According to DFT (r2SCAN), the hafnium titanium aluminum carbide Hf3TiAl2C2 [P3m1, #156] has a density of 8.628 g/cm³, a mean distance to the nearest neighbour of 2.400 Å, a lattice constant a of 3.218 Å, a lattice constant c of 14.19 Å and a mean distance from the Ti site to its 3 nearest neighbours of 2.154 Å.

According to DFT (r2SCAN), SrPb4SeS4 [Imm2, #44] has a density of 6.796 g/cm³, a mean distance to the nearest neighbour of 2.996 Å, a lattice constant a of 4.264 Å, a lattice constant b of 6.033 Å, a lattice constant c of 21.34 Å and a mean distance from Se to its 6 nearest neighbours of 3.053 Å.